Computed values

Task: estimate the r2SCAN+U+rVV10 result for monoclinic CrI2 (C2/m).
Answer: magnitude of the Cr spin magnetic moment with spin-orbit coupling 3.74 μ_B